Within r2SCAN with HSE06 band edges, Ca incorporated on the C sublattice (CaC) in 3C-silicon carbide (F-43m) (remark: an unsure finite-size correction) is found to have a transition level above valence band (+4/+3) of 0.35 eV, a transition level below conduction band (+4/+3) of 1.88 eV, a transition level above valence band (+3/+2) of 1.00 eV and a transition level below conduction band (+3/+2) of 1.22 eV.
4H hexagonal silver (at the r2SCAN equilibrium geometry) was studied in PBEsol + Boltzmann transport with a constant mean free path (remark: the same calculation in r2SCAN missed its lab check), where its apparent carrier density from the size of the mean Hall coefficient at 295 K equals 9.58 ×10²² cm⁻³ and its Hall mobility at 295 K per nm of mean free path equals 0.752 cm²/(V s).
Within r2SCAN+rVV10, antipolar orthorhombic (Pbca) ZrO2 with Mo on 6.25% of the cation sites and compensating vacancies on 3.12% of the cation sites (stress-free, one quasi-random Zr29Mo2O64 cell) (remark: not checked against measurements) is found to have a shortest edge of the pseudocubic cell of 5.010 Å, a middle edge of the pseudocubic cell of 5.073 Å and a longest edge of the pseudocubic cell of 5.247 Å.
The reaction AsH3(g) → AsH2* + H* (dissociative adsorption) at the two atoms of one dimer (bare Si and bare Si) on clean Si0.75Ge0.25(001)-(2×1) strained to Si (−1.0%) (2.36 nm² simulation cell) was studied in transition-state theory on HSE06-D3(BJ)//r2SCAN+rVV10 (remark: r2SCAN+rVV10 missed its lab check on barriers; one random arrangement of the alloy), where its log10 of the rate of crossing the barrier in s⁻¹ (from the gas at 1 Torr, per free site, 800 °C) equals 4.5, its log10 of the rate of crossing the barrier in s⁻¹ (from the gas at 1 Torr, per free site, 1000 °C) equals 4.3, its log10 of the rate constant of crossing the barrier in s⁻¹ (from the adsorbed state, 400 °C) equals 7.7, its log10 of the rate constant of crossing the barrier in s⁻¹ (from the adsorbed state, 600 °C) equals 8.8, its log10 of the rate constant of crossing the barrier in s⁻¹ (from the adsorbed state, 800 °C) equals 9.5 and its log10 of the rate constant of crossing the barrier in s⁻¹ (from the adsorbed state, 1000 °C) equals 10.0.